Calculations on an In atom (bonded to 6 O; 3.53 Å from the defect) at interstitial H (charge -1; as a hydroxyl; nearest metals Ga at 2.2 Å, Ga at 2.5 Å, Ga at 2.7 Å, Zn at 2.8 Å and In at 3.0 Å) in InGaZnO4 in the amorphous phase with LAK on r2SCAN geometries (remark: such values missed their lab check, which had only other elements; a learned potential made the glass; metals trap two of the electrons, and in HSE06 such forms are almost never as stable as charge +1; includes a lasting rearrangement of the glass) yield a ¹¹⁵In NQCC (C_Q) of -133 MHz.